γ-Ni$_{31}$Si$_{12}$ by LAK => N(E) within ~0.4 eV of E$_F$ 0.668 states/eV per atom
SrLa4Se5 (space group I4/mmm), (110) surface, 12.1 Å film by GGA-PBEsol => calculated bandgap energy 0.0 eV
LuF3 (space group Pm-3m), Cl substituting for F, 1 in 24 by GGA-PBEsol => substitution energy E$_{sub}$ 2.6 eV
Cd3ZnS3Te (space group R3m), Cl substituting for Te, 1 in 4 by HSE => calculated largest E$_g$ near the Fermi energy 1.576 eV, calculated energy gap between occupied and unoccupied states 0.000 eV
corundum-type In2O3 (space group R-3c), Ir substituting for In, 1 in 12 by HSE (remark: doubtful) => calculated largest E$_g$ near the Fermi energy 1.481 eV [lab value: undoped In2O3 (corundum (α), R-3c): optical gap 3.7 eV]
ScNiAl (space group P$\bar{6}$2m), (10$\bar{1}$0) facet, 5.9 Å film by GGA-PBEsol => surface energy σ 1.9 J/m2
Ag6Cu (space group R-3), neutral N interstitial, 28-atom cell by GGA-PBEsol => N(E) within ~0.4 eV of E$_F$ 0.267 states/eV per atom
CoPTe (space group Pbca) by HSE => calculated bandgap energy 0.9 eV
CaPd$_6$Sn$_6$ (space group C2/m), substitutional Sb on the Sn site (site 2 of 3), 1 in 12 by r²SCAN => N(E) within ~0.4 eV of E$_F$ 0.391 states/eV per atom
RbAgO$_2$ (space group Pmmm), substitutional N on the O site, 1 in 16 by GGA-PBEsol => calculated largest E$_g$ near the Fermi energy 0.734 eV, calculated energy gap between occupied and unoccupied states 0.734 eV
Mo2VSe6 (space group Cm), sheet, 1 layer by HSE => total magnetic moment per atom 0.1 μB/atom
CZTS (space group I$\bar{4}$2m), substitutional P on the Sn site, 1 in 4 by r2SCAN+rVV10 => calculated energy gap between occupied and unoccupied states 0.000 eV
Mo$_2$CrIr$_5$ (space group Amm2), neutral Cr vacancy, 32-atom cell, from the pure elements by MACE-MPA-0 (machine-learned potential) => defect formation enthalpy ΔH$_f$ 2.4 eV
In$_3$GaSe$_3$S, substitutional Sn on the Ga site in a sheet, 1 in 4 by PET-OMat-S (machine-learned potential) => substitution energy E$_{sub}$ 0.8 eV
AgZnGaSe3 (space group Cm), (010) surface, 4.0 Å film by PBEsol+D3(BJ) (remark: doubtful: it includes the strain energy of another functional's geometry) => surface energy σ 0.6 J/m2
SnPtS$_2$Te$_2$ (space group Pm), substitutional Se on the Te site (next to 1 Pt and 2 Sn), 12.5% Se by r2SCAN+D3(BJ) => calculated largest E$_g$ near the Fermi energy 0.355 eV, calculated energy gap between occupied and unoccupied states 0.355 eV
VSe$_5$, substitutional Nb on the vanadium site in a sheet, 1 in 6 by GGA-PBEsol => spin polarization ratio near the Fermi energy 31.18 %, total magnetic moment per cell 4.234 Bohr magnetons, maximum local spin moment 0.970 Bohr magnetons
Tl$_2$CdGeS$_4$ (space group I$\bar{4}$2m), (100) facet, 11.5 Å film by r²SCAN => E$_{vac}$ − E$_{CBM}$ 4.7 eV
NbMo$_2$Al$_8$ (space group C2/m), (100) facet, 13.6 Å film by GGA-PBEsol => work function φ 4.0 eV
PdTaF6 (space group C2/m), sheet, 1 layer by DFT-LDA => work function φ 6.6 eV
MnRhCoSi (space group F$\bar{4}$3m), (110) facet, 6.1 Å film by HSE => N(E) within ~0.2 eV of E$_F$ 0.296 states/eV per atom, spin polarization ratio near the Fermi energy 25.34 %, maximum local spin moment 4.214 Bohr magnetons
TiPt$_3$, (100)-oriented film, about 8 Å thick by HSE => calculated bandgap energy 0.0 eV
Pt$_5$Cu$_7$ (space group C2/m), neutral Pt vacancy (site 2 of 3), 36-atom cell by r²SCAN => N(E) within ~0.4 eV of E$_F$ 0.606 states/eV per atom
Zr$_4$TiZn (space group P4/mmm), (101) facet, 12.0 Å film by r²SCAN => N(E) within ~0.2 eV of E$_F$ 1.267 states/eV per atom